According to HSE06, Rb3CoO2 (Pnma) has a theoretical band gap of 2.75 eV.
At the HSE06 level, LaNi2Rh3 (P6/mmm) shows a theoretical band gap of 0.00 eV.
According to HSE06, RbLiLa2S4 (Cmcm) has a theoretical band gap of 2.83 eV.
According to HSE06, Cs4NaPu3Br12 (Im-3m) has a theoretical band gap of 0.00 eV.
At the HSE06 level, ordered CaTe0.5Se0.5 (R-3m) shows a theoretical band gap of 2.31 eV.
At the HSE06 level, BaYON (Pca21) shows a theoretical band gap of 2.80 eV.
At the HSE06 level, InHfIrO6 (P42nm) shows a theoretical band gap of 1.80 eV.
According to HSE06, CuPtCl4 (C2/c) has a theoretical band gap of 1.62 eV.
At the HSE06 level, Ba5Bi2O9(O2) (C2) shows a theoretical band gap of 2.66 eV.
At the r2SCAN level, BaTa2O6 (C2/m) shows a theoretical band gap of 4.51 eV. Measurements on BaTa2O6 (orthorhombic) find a band gap of 4.1 eV.
According to HSE06, Tl8PaSe6 (R-3) has a theoretical band gap of 1.50 eV.
At the HSE06 level, RbSbTeO6 (P312) shows a theoretical band gap of 4.57 eV.
According to HSE06, Ca2Co3O8 (P-1) has a theoretical band gap of 2.61 eV.
At the HSE06 level, SiOCl2 (P-1) shows a theoretical band gap of 7.14 eV.
At the r2SCAN level, Zr5MnAs3 (P63/mcm) shows a theoretical band gap of 0.00 eV.
According to HSE06, Na4UHf3S8 (R-3m) has a theoretical band gap of 0.00 eV.